DFT results

We ran transition-state theory on optB88-vdW//r2SCAN+rVV10 on tris(acetylacetonato)ruthenium adsorbed on a full inhibitor layer of bis(dimethylamino)dimethylsilane (bound by SiMe2(NMe2)2 + H* → SiC4H12N* + C2H7N; 0.7 per nm²) on methylated amorphous SiO2 with 2.8 Si-CH3/nm² and 1.4 OH/nm² (model of SiOCH) (surface cell area 1.45 nm²) (remark: not checked against measurements; crowded by its periodic images; one patch of a glass that a learned potential made; the slab may have a lower form; with estimated vibrations) and found that its activation energy for molecular desorption from the Arrhenius equation at 250 °C is 1.32 eV, its base-10 logarithm of the rate constant for desorption of the intact molecule in s⁻¹ at 150 °C is 3.6, its base-10 logarithm of the rate constant for desorption of the intact molecule in s⁻¹ at 250 °C is 6.6 and its base-10 logarithm of the rate constant for desorption of the intact molecule in s⁻¹ at 350 °C is 8.6.